First-principles data

HfTaVSi6 (P2), Sc(Ta), 1 of 4 replaced by r2SCAN+SOC => mean density of states in a window of roughly ±0.4 eV centred on EF 0.296 states/eV per atom
RaMgPH (P3m1) by HSE06 hybrid DFT => lattice parameter along the a axis 4.457 angstrom, lattice constant c 5.249 angstrom, crystallographic density Dx 5.192 g/cc, mean nearest-neighbour (NN) spacing 2.265 angstrom, mean P–neighbor distance (3 nearest neighbors) 2.604 angstrom
VMo3 (Immm), (010) surface, 8.7 Å film by DFT-LDA (remark: doubtful: it includes the strain energy of another functional's geometry) => surface energy σ 3.33 J m-2
Nb3Ni5Sb5 (P1), Ti substituting for Nb (site 1 of 2), 1 in 6 by MS-B86bl => calculated maximum bandgap in the neighbourhood of the Fermi energy 0.442 eV, calculated highest occupied to lowest unoccupied eigenvalue gap 0.000 eV